Computed values

Task: estimate the r2SCAN+rVV10 result for H-terminated Ge(111) (one H per top Ge atom) with 1.6 HCl per nm² adsorbed (1.25 nm² cell) (remark: a rebuilt layer, which a real surface needn't reach; from a provisional projection).
Answer: mean ICOHP of the intact back bonds to Ge before the modification (surface Ge bonded to 1 Cl of the added atoms) -5.29 eV and mean ICOHP of the intact back bonds to Ge after the modification (surface Ge bonded to 1 Cl of the added atoms) -5.15 eV